Simulation summary

Task: estimate the result of a mean-field microkinetic model on r²SCAN+rVV10//rev-vdW-DF2 (worse than guessing on published processes) for thermal ALD of Rh on Rh(100) from [RhCl(CO)2]2, then N2H4 (doses: 10 Pa for 2 s then 100 Pa for 10 s, with 5 s purges) (remark: this model missed its lab check; depends on steps whose barriers are unknown; the model has no sink for the precursor's carbon, so any that stays limits growth; self-limited growth).
Answer: net Rh growth per cycle (100 °C) 1.3 atoms/nm², net Rh growth per cycle (200 °C) 5.3 atoms/nm² and net Rh growth per cycle (300 °C) 7.3 atoms/nm²